First-principles data

Calculations on the reaction O-H* + Hf(MeCp)2Me(OMe) → O-Hf(MeCp)2Me* + MeOH (Hf(MeCp)2Me(OMe) = methoxo(methyl)bis(methylcyclopentadienyl)hafnium) on amorphous HfO₂ with 6.7 OH per 100 Å² of surface (surface cell area 1.19 nm²) with optB88-vdW//r2SCAN+rVV10 (remark: r2SCAN+rVV10 missed its lab check on barriers; a lower path may exist; one patch of a glass that a learned potential made) yield a transition-state energy relative to the adsorbed state of 0.94 eV and a transition-state energy relative to the separated reactants of -0.77 eV. With r2SCAN+rVV10, we obtain for the etch step (*N)2SiF2 + FNO(g) → (*N)SiF3 + *N(NO) (FNO breaking the Si-N back bond; once the site has reacted with 1 HF) on a-Si₃N₄ with coverages of 4.3 nm⁻² for F and 4.3 nm⁻² for NH (site: Si, initial bonds: F 1.58 Å, F 1.58 Å, N 1.72 Å, N 1.74 Å, bond broken: 1.72 Å, cell area: 1.16 nm²) (remark: this method missed its lab check on barriers; a lower path may exist; its edge-sharing tetrahedra may be unusually reactive; one patch of a glass that a learned potential made; one site of one small amorphous model; the surface is metastable, as it has a lower form) a ΔE‡ relative to the adsorbed reactants of 0.69 eV, a transition-state energy relative to the separated reactants of 0.21 eV, a reverse barrier of 1.41 eV and an overall Ea (max. rise from any state to a later state) of 0.69 eV. Calculations on the reaction BH3(g) + H* → BH2* + H2(g) (exchange with a surface group; the two bonds swap partners) at a surface Si atom on Si(110)-H surface (1.25 nm² supercell) with RPBE//r2SCAN+rVV10 (remark: not checked against measurements; a higher saddle may lie on the way; no saddle was found) yield a forward reaction barrier from the adsorbed state of 0.64 eV. Calculations on the reaction [C4H9O3P]H* + RuO4 → [C4H9O3P]ORuO2(OH)* at a full inhibitor layer of butylphosphonic acid (bound by BuPO3H2 → PC4H10O3* + ½ H2; 5.4 per nm²) on bare Cu(111) (1.48 nm² cell) with r2SCAN+rVV10 (remark: not checked against measurements; the adsorbed precursor is ionized, so this holds only at about one per cell) yield a transition-state energy relative to the adsorbed state of 1.22 eV.